First-principles data

pristine (10-10) facet of β-phase Si$_{3}$N$_{4}$, surface Si atom (bonded to 3 N, and to C of the adsorbate; 0.4 Å above the adsorbate-free surface's top heavy atom) beside intact adsorbed GaMe3, adsorbed at a surface density of 0.76 × 10¹⁴ per cm² by r2SCAN+rVV10 (remark: partly dissociated, with a bond stretched by over 18%; at best metastable, as a reacted form is lower) => shortest Si–N bond length 1.69 angstrom, longest Si–N bond length 1.71 angstrom, Si–C bond length to the adsorbate 1.91 angstrom